Within r2SCAN+rVV10, Sn$_{4}$SbP$_{2}$ (R$\bar{3}$m) is found to have a σ$_{abs}$/V for a small spherical nanoparticle in water at λ = 400–700 nm of 7.0 μm²/μm³ and a σ$_{abs}$/V for a small spherical nanoparticle in water at λ = 700–1350 nm of 1.7 μm²/μm³. BaTi$_{3}$(BO$_{3}$)$_{4}$ (C2) was studied in r2SCAN+U, where its maximum sphere-projected spin moment equals 0.67 Bohr magnetons. Pd$_{5}$AuGa$_{6}$ (Cmmm) was studied in r²SCAN, where its electronic DOS at the Fermi energy equals 0.29 per eV per atom. Hf$_{3}$AlB$_{4}$ (Pmmm) was studied in r²SCAN, where its real part of the relative permittivity at 633 nm equals 6.0 and its imaginary part of the dielectric constant at a wavelength of 633 nm equals 18.